[rev-vdW-DF2] CHCHCH/Ni(111) adsorption system: d_min(C–Ni), adsorbate C to surface Ni = 1.89 angstrom, length of the longest C-H bond within the adsorbed species = 1.11 angstrom, C-C bond length of the adsorbed species = 1.43 angstrom
[r2SCAN+rVV10] CpH adsorbed on bare NiAl(110), coverage 1.08 per nm², intact: d_min(C_ads-Ni_surf) = 2.03 angstrom, largest change in C-C bond length on adsorption = 0.096 angstrom